Calculated properties

Compound, Case, Method, Remark, "Core-level C 1s binding energy (from the vacuum level of the adsorbate-free surface, calibrated to one measured line) [eV]"
"SiO₂(101) (α-cristobalite, single SiOH: 4.9 nm⁻²)", "C atom (in C9H24HfN3O3; bonded to 3 H and N; one of 3 alike) of the adsorbed product of the step O-Hf(NEtMe)3* + O3 → O-Hf(NEtMe)2(NMeCHMe-OOOH)* (earlier: Hf(NEtMe)4 binds at O-H and loses NEtMe as HNEtMe), adsorbate coverage of 0.61 per nm²", PBEsol ΔSCF on r²SCAN+rVV10 geometries, "its lab check passed, but had no case like this; the product may have lower forms", 290.76